First-principles data

LaYAg2Sn2 (space group P3m1) by r2SCAN → N(EF) with SOC 0.12 per eV per atom
tetragonal Ag3AuSc2 (space group P4mm) by r2SCAN → N(EF) with SOC 0.34 per eV per atom
orthorhombic RuTa11 (space group Immm) by r2SCAN → N(EF) with SOC 1.01 per eV per atom, cohesive energy with SOC 7.50 eV/atom
orthorhombic Co3Ni3Ta2 (space group Pmmm) by r2SCAN → N(EF) with SOC 0.53 per eV per atom, cohesive energy with SOC 5.53 eV/atom